Calculated properties

| Compound | Symmetry | Method | Result |
|---|---|---|---|
| NaScF4 | R-3m | PBE | G_Hill 29.03 GPa; Hill Young's modulus EH 75.10 GPa; C11 115.4 GPa; C12 60.05 GPa; C13 33.06 GPa |
| TaWMoN3 | Amm2 | PET-MAD-S 1.6 (machine-learned potential) | G_Hill 137.8 GPa; Hill Young's modulus EH 355.9 GPa; Poisson's ratio from the Hill-averaged bulk and shear moduli 0.291; longitudinal acoustic velocity (polycrystalline average) 5.895 km s⁻¹; speed of sound (shear waves, polycrystal) 3.198 km s⁻¹; Debye temperature from elastic constants 487.8 K |
| YBaCuMnO5 | P4mm | CHGNet 0.3.0 (machine-learned potential) | G_Hill 38.84 GPa; Hill Young's modulus EH 103.5 GPa; C11 195.0 GPa; C12 127.5 GPa; C13 68.72 GPa; C33 101.5 GPa |
| NaAlTe2 | P3m1 | SevenNet-0 (machine-learned potential) | G_Hill 4.40 GPa; Hill Young's modulus EH 12.20 GPa; C11 27.68 GPa; C12 15.21 GPa; C13 10.91 GPa; C33 30.65 GPa |